compound & space group & case & functional & EPC constant λ & electron mean free path at 300 K [nm] & experiment \\
\hline
MgAl$_{3}$ & Pm$\bar{3}$m & - & r2SCAN & 0.390 & 19.44 & - \\
ordered LaSe$_{0.75}$S$_{0.25}$ & Pm$\bar{3}$m & lattice fixed to that of Y$_{4}$Se$_{3}$S & r2SCAN & 0.381 & 9.188 & - \\
Zr$_{3}$CN$_{2}$ & Immm & - & r2SCAN & 0.566 & 7.209 & - \\
Hf$_{2}$Ir$_{6}$C & Fm$\bar{3}$m & - & r2SCAN & 0.285 & 7.193 & - \\
HfTaNbC3 & P3m1 & -1.2% biaxial strain in the (11-20) plane & PBEsol & 0.539 & 6.409 & - \\
B1 NbC & - & - & PBEsol & 0.806 & 4.087 & electron–phonon coupling constant 0.61 \\
Ta$_{2}$Nb$_{2}$CN & Pm & - & r2SCAN & 0.489 & 6.400 & - \\
Pt$_{3}$Pd & Cmmm & - & r2SCAN & 0.539 & 5.334 & - \\